We ran PBEsol on Au2Zn (space group Fd-3m, cubic) and found that its ΔH_f is 0.1 eV/atom.